Computed values

Task: estimate the TASK result for interstitial H near the interface of nitrided SiO2 on 4H-SiC(11-20) (3.8 Å into the amorphous SiO2 from interface 2, bonded to 1 N at charge +1, bonded to 1 Si at charge -1) (remark: one site in one model; its depth differs with its charge; the same calculation in HSE06 missed its lab check).
Answer: transition level above valence band of 4H-SiC (+1/-1) 2.15 eV

Task: estimate the HISS result for a missing O atom near the interface of Al₂O₃ with 4H-SiC(0001) (1.8 Å into the amorphous Al2O3 from interface 2, the C face, (000-1), of 4H-SiC against Al2O3, at a site bonded to 3 Al) (remark: one site in one model; the glass itself may hold the carrier; not converged with the cell's size; the same calculation in HSE06 missed its lab check).
Answer: transition level above valence band of 4H-SiC (-1/-2) 3.33 eV